{"compound": "Cu at the Σ9 (114)[1-10] symmetric tilt grain boundary in fcc Rh", "system": "substituting for Rh, 3.26 solute atoms per nm²", "method": "PBEsol + Landauer transport", "remark": "the same calculation in r2SCAN missed its lab check on pure metals' clean boundaries; may not be converged", "increase in resistance-area product over the clean boundary [fΩ m²]": 0.047, "specific resistance (resistance × area) [fΩ m²]": 0.465, "mean reflection coefficient for electrons [%]": 52.3, "Landauer conductance per unit area [×10¹⁵ S/m²]": 1.124}
{"compound": "O vacancy with added NH near the interface of SiO2 on the polar faces of 4H-SiC (model 3)", "system": "0.8 Å into the amorphous SiO2 from interface 1, the Si face, (0001), of 4H-SiC against SiO2", "method": "HSE06 hybrid DFT", "remark": "one site in one model; the passivant doesn't stay bonded at the defect; its rebonding leaves an atom further out short of a bond", "spin-only total magnetic moment of the supercell, charge state +2 [Bohr magnetons]": 0.00}